formula  space group  case  method  volume per atom [Å³ per atom]
indium gallium aluminum nitride (InGa$_{4}$AlN$_{6}$)  No. 8  +2% (010) biaxial strain  PET-OMat-S (machine-learned potential)  12.6